First-principles data

Crystal; Symmetry; Case; Method; Remark; Vertical hole photoionization energy of the defect in charge state +1 [eV]
ordered Hf0.5Zr0.5O2; Pc; Y dopant on a Zr site paired with a H interstitial (Y(Zr)–H(i)), total spin moment of 1 μB in the +1 charge state and 0 μB in the 0 charge state, with a metastable structure in the 0 charge state; r2SCAN; "the same atoms are lower as another defect; one charge would lose its carrier to a band; the host also self-traps holes; such energies were too low in their lab check"; 0.90